DFT results

## Sc2CoAl4Si2 (No. 139)
DFT-r2SCAN results
3d-projected electron count per Sc site in the occupied bands: 2.0
Sc 3d-band center vs. E_F (occupied states): -2.20 eV
3d-projected electron count per Co site in the occupied bands: 8.2
Co 3d-band center vs. E_F (occupied states): -2.08 eV
3p-projected electron count per Al site in the occupied bands: 2.2
Al 3p-band center vs. E_F (occupied states): -4.29 eV

## Pt2InGe (No. 59)
DFT-r2SCAN results
shear modulus G: 35.2 GPa
elastic modulus: 98.0 GPa
Poisson's ratio σ: 0.39
ρ: 12.9 g/cm³
K: 146 GPa
universal elastic anisotropy (A_U): 7.6

## Sc4BiAsTe2 (No. 10)
DFT-r2SCAN results
wavelength of the reflectance dip: 530 nm
dip reflectance: 33 %

## AgCu2TiS4 (I-42m)
DFT-r2SCAN results
absorption cross section per particle volume (C_abs/V) for a small sphere immersed in water, 400 to 700 nm: 10 μm²/μm³
absorption cross section per particle volume (C_abs/V) for a small sphere immersed in water, 700 to 1350 nm: 6.3 μm²/μm³